Simulation summary

| Formula | Symmetry | Method | Result |
|---|---|---|---|
| Ni3CoAgNb | R3m, No. 160 | r²SCAN | cell volume per atom 12 Å³/atom |
| RbKPb2S3 | Cm | HSE06 | E_form -0.8 eV per atom |
| ThSF2 | Pmmn | HSE06 | cell volume per atom 16 Å³/atom |
| Co4RhNb | F-43m, No. 216 | r2SCAN+rVV10 | cell volume per atom 12 Å³/atom |
| AlIn5As6 | Pmm2, No. 25 | r²SCAN | a 4.267 Å; cell length b 12.82 Å; c lattice constant 6.022 Å; theoretical density 5.297 g/cm³; average distance from each atom to its closest neighbor 2.579 Å |
| Mo3Ti5 | Cmmm, No. 65 | PBEsol | bulk elastic modulus 161 GPa |
| CuIr | I41/amd, No. 141 | PET-OMat-S (machine-learned potential) | E_form 0.1 eV per atom |
| AuHfSc2 | P4/mmm, No. 123 | r²SCAN | cell volume per atom 21 Å³/atom |
| Al2Ga2AsP3 | P3m1, No. 156 | optPBE-vdW | cell volume per atom 22 Å³/atom |
| Ti2TaN3 | I4/mmm | r²SCAN | bulk elastic modulus 311 GPa |
| Sc4Ag4AlGa3 | Imm2 | r2SCAN+rVV10 | average DOS within approximately ±0.4 eV of the Fermi level 0.603 states/eV per atom |
| Ge2PtSe6 | C2/m | rVV10 | average DOS within approximately ±0.4 eV of the Fermi level 0.258 states/eV per atom; max. Γ phonon freq. (computed cell) 232.4 cm⁻¹ |